Calculated properties

With DFT (r2SCAN), we obtain for YHfPt2 (space group P21/m) an electrons per atom (filled shells, Y 4d) of 2.0, a band centre from the Fermi level (filled shells, Y 4d) of -2.58 eV, an electrons per atom (filled shells, Hf 5d) of 2.9, a band centre from the Fermi level (filled shells, Hf 5d) of -3.34 eV, an electrons per atom (filled shells, Pt 5d) of 8.9 and a band centre from the Fermi level (filled shells, Pt 5d) of -3.90 eV.

With DFT (r2SCAN), we obtain for PdPt7Bi2Sb2 (space group #139) an electrons per atom (filled shells, Bi 6p) of 3.0, a band centre from the Fermi level (filled shells, Bi 6p) of -3.55 eV, an electrons per atom (filled shells, Sb 5s) of 1.7, a band centre from the Fermi level (filled shells, Sb 5s) of -9.95 eV, an electrons per atom (filled shells, Sb 5p) of 3.1 and a band centre from the Fermi level (filled shells, Sb 5p) of -4.11 eV.

Calculations on C12H12Br2N8 (space group C2/c) with r²SCAN+rVV10 yield an electrons per atom (filled shells, C 2p) of 2.8, a band centre from the valence band top (filled shells, C 2p) of -5.16 eV, an electrons per atom (filled shells, H 1s) of 0.7, a band centre from the valence band top (filled shells, H 1s) of -5.76 eV, an electrons per atom (filled shells, N 2p) of 3.2 and a band centre from the valence band top (filled shells, N 2p) of -4.63 eV.

With DFT (r2SCAN), we obtain for NbVAs (space group #62) an electrons per atom (filled shells, Nb 4d) of 4.5, a band centre from the Fermi level (filled shells, Nb 4d) of -2.98 eV, an electrons per atom (filled shells, V 3d) of 4.1, a band centre from the Fermi level (filled shells, V 3d) of -2.16 eV, an electrons per atom (filled shells, As 4s) of 1.4 and a band centre from the Fermi level (filled shells, As 4s) of -12.94 eV.

With DFT (r2SCAN), we obtain for NbMnP (space group #11) an electrons per atom (filled shells, Nb 4d) of 4.5, a band centre from the Fermi level (filled shells, Nb 4d) of -3.24 eV, an electrons per atom (filled shells, Mn 3d) of 5.8, a band centre from the Fermi level (filled shells, Mn 3d) of -2.57 eV, an electrons per atom (filled shells, P 3p) of 3.7 and a band centre from the Fermi level (filled shells, P 3p) of -5.48 eV.

With DFT (r2SCAN), we obtain for Y2ScAlC (space group #123) an electrons per atom (filled shells, C 2p) of 3.4 and a band centre from the Fermi level (filled shells, C 2p) of -2.04 eV.

Calculations on BaPd6Sb4 (space group #187) with DFT (r2SCAN) yield an electrons per atom (filled shells, Ba 5p) of 6.0, a band centre from the Fermi level (filled shells, Ba 5p) of -13.51 eV, an electrons per atom (filled shells, Pd 4d) of 9.4, a band centre from the Fermi level (filled shells, Pd 4d) of -3.17 eV, an electrons per atom (filled shells, Sb 5s) of 1.6 and a band centre from the Fermi level (filled shells, Sb 5s) of -9.94 eV.

Calculations on Rb5Au2OCl (space group #71) with r²SCAN+rVV10 yield an electrons per atom (filled shells, Rb 4p) of 6.0, a band centre from the valence band top (filled shells, Rb 4p) of -11.90 eV, an electrons per atom (filled shells, Au 5d) of 9.9, a band centre from the valence band top (filled shells, Au 5d) of -3.36 eV, an electrons per atom (filled shells, O 2p) of 5.4 and a band centre from the valence band top (filled shells, O 2p) of -0.78 eV.

With DFT (r2SCAN), we obtain for π-phase Cr3Ni2N an electrons per atom (filled shells, Cr 3d) of 4.9, a band centre from the Fermi level (filled shells, Cr 3d) of -2.45 eV, an electrons per atom (filled shells, Ni 3d) of 8.8, a band centre from the Fermi level (filled shells, Ni 3d) of -2.11 eV, an electrons per atom (filled shells, N 2p) of 4.2 and a band centre from the Fermi level (filled shells, N 2p) of -5.87 eV.

Calculations on Ca6EuO(PO4)4 (space group #166) with DFT (r2SCAN) yield an electrons per atom (filled shells, O 2p) of 5.1 and a band centre from the valence band top (filled shells, O 2p) of -6.46 eV.

With DFT (r2SCAN), we obtain for AuRh2S4 (space group #227) an electrons per atom (filled shells, Au 5d) of 9.5, a band centre from the Fermi level (filled shells, Au 5d) of -4.05 eV, an electrons per atom (filled shells, Rh 4d) of 7.8, a band centre from the Fermi level (filled shells, Rh 4d) of -2.83 eV, an electrons per atom (filled shells, S 3p) of 4.4 and a band centre from the Fermi level (filled shells, S 3p) of -4.07 eV.

Calculations on BaAu2 (space group #191) with DFT (r2SCAN) yield an electrons per atom (filled shells, Ba 5p) of 6.0, a band centre from the Fermi level (filled shells, Ba 5p) of -14.05 eV, an electrons per atom (filled shells, Au 5d) of 9.8 and a band centre from the Fermi level (filled shells, Au 5d) of -4.46 eV.

Calculations on Mg30MnNbO32 (space group P4/mmm) with r²SCAN+U yield an electrons per atom (filled shells, Mn 3d) of 5.2, a band centre from the valence band top (filled shells, Mn 3d) of -4.64 eV, an electrons per atom (filled shells, Nb 4d) of 3.9, a band centre from the valence band top (filled shells, Nb 4d) of -2.25 eV, an electrons per atom (filled shells, O 2p) of 5.5 and a band centre from the valence band top (filled shells, O 2p) of -5.91 eV.

Calculations on C16H18CuN4O12 (space group #2) with r²SCAN+rVV10 yield an electrons per atom (filled shells, N 2p) of 3.5, a band centre from the valence band top (filled shells, N 2p) of -6.69 eV, an electrons per atom (filled shells, H 1s) of 0.5, a band centre from the valence band top (filled shells, H 1s) of -7.61 eV, an electrons per atom (filled shells, Cu 3d) of 9.2 and a band centre from the valence band top (filled shells, Cu 3d) of -1.93 eV.

Calculations on CuAu3Zn2 (space group Cmmm) with DFT (r2SCAN) yield an electrons per atom (filled shells, Cu 3d) of 9.8, a band centre from the Fermi level (filled shells, Cu 3d) of -2.56 eV, an electrons per atom (filled shells, Au 5d) of 9.8, a band centre from the Fermi level (filled shells, Au 5d) of -5.03 eV, an electrons per atom (filled shells, Zn 3d) of 10 and a band centre from the Fermi level (filled shells, Zn 3d) of -7.87 eV.

With r²SCAN+rVV10, we obtain for LiYPaSe4 (space group #74) an electrons per atom (filled shells, Y 4d) of 1.7, an electrons per atom (filled shells, Pa 6d) of 2.4, an electrons per atom (filled shells, Pa 5f) of 1.8, a band centre from the valence band top (filled shells, Pa 5f) of -1.01 eV, an electrons per atom (filled shells, Se 4p) of 4.6 and a band centre from the valence band top (filled shells, Se 4p) of -3.05 eV.